## NiMn3Sc2 in C2/m
r2SCAN results
N(EF): 0.89 per eV per atom

## CaNiGeH in P4/nmm
r2SCAN results
absorptive part of the interband relative permittivity at 0.5 eV: 17
absorptive part of the interband relative permittivity at 0.75 eV: 6.2
absorptive part of the interband relative permittivity at 1 eV: 5.5
absorptive part of the interband relative permittivity at 1.25 eV: 9.8
absorptive part of the interband relative permittivity at 1.5 eV: 17
absorptive part of the interband relative permittivity at 2 eV: 9.6

## Ag2Ba4O in P21/m
r2SCAN results
resistivity–mean free path product along the worst axis: 73.1 ×10⁻¹⁶ Ω m²

## CuC2N8·H2O in C2/c
HSE06 results
calculated band gap: 4.4 eV